DFT results

Task: estimate the mBEEF result for the (11-20) surface of ScCrAs2 (space group R-3m) (5.6 Å film).
Answer: electronic DOS in a window of about ±0.2 eV centered on the Fermi energy 0.557 states/eV per atom, spin polarisation near the Fermi level 71.03 % and largest single-site spin moment (m_max) 3.567 Bohr magnetons

Q: What does DFT-HSE06 give for ScZr2P (space group Cmcm)?
A: The electronic DOS in a window of about ±0.4 eV centered on the Fermi energy is 0.630 states/eV per atom.